{"compound": "cation-codoped polar orthorhombic HfO2 containing Y (6.25% of cation sites) and Nb (6.25% of cation sites)", "system": "uniform cation-plane-crossing switching path through Pbcm (oxygen crosses), (001) film, ε_biax = -2%, one quasirandom Hf28Y2Nb2O64 cell", "method": "r²SCAN", "remark": "not checked against measurements", "activation barrier for ferroelectric switching [meV per formula unit]": 149.4, "ΔE between final and initial polarization states, E_final − E_initial, with dopants kept on their original sites [meV per formula unit]": 0.9, "Ps = ΔP/2 along the c axis [μC/cm2]": 67.4}
{"compound": "NbN", "space_group": "P-6m2", "system": "dissolved Na, rich limits set by the pure elements or spontaneous vacancies, ignoring other compounds", "method": "r²SCAN", "remark": "this method missed its lab check; a structure wasn't relaxed in its final electronic state; this route is in doubt", "Q (V_Nb mechanism, equilibrium, Nb-rich, from the most stable site) [eV]": 5.74, "activation energy for Nb-vacancy-mediated diffusion at equilibrium under N-rich conditions, referenced to the most stable site [eV]": 3.08}
{"compound": "dried a-SiO2 with strained, exposed Si atoms and 1.4 free OH groups per nm²", "system": "surface Si atom (bonded to 4 O, and to N of the adsorbate; 1.5 Å below the adsorbate-free surface's top heavy atom) beside intact adsorbed (3-aminopropyl)triethoxysilane, θ = 0.69 nm⁻²", "method": "PBEsol ΔSCF on r2SCAN+rVV10 geometries", "remark": "its lab check passed, but had no case like this; one small patch, and a learned potential made the glass; the surface is metastable, as it has a lower form", "Si 2p3/2 core-level binding energy (CLBE, from the surface's pre-adsorption vacuum level, aligned to one measured peak) [eV]": 108.88, "ΔBE(Si 2p3/2) vs. the substrate peak [eV]": 0.31}
{"compound": "reaction Cu(hfac)(cod)* → Cu(cod)* + hfac* on Al/Cu-terminated θ-CuAl2(101)", "system": "cod: 1,5-cyclooctadiene, hfac: hexafluoroacetylacetonate", "method": "harmonic transition-state theory on optB88-vdW//rev-vdW-DF2", "remark": "the same calculation in rev-vdW-DF2 missed its lab check on barriers; the surface itself rearranges; it probably has a faster way to split", "log10 of the reverse rate coefficient in s⁻¹ per surface site at 300 °C, for unit coverages of the reacting species": 6.7}